First-principles data

Within PBE, FePdGeSi (#4) is found to have a Pd-site bond length averaged over the 13 nearest neighbours of 2.730 Å.

CoPdGeSi (#4) was studied in PBE, where its Pd-site bond length averaged over the 13 nearest neighbours equals 2.795 Å.

Pd2Ni6GeSi3 (Pm) was studied in PBEsol, where its Pd-site bond length averaged over the 13 nearest neighbours equals 2.651 Å.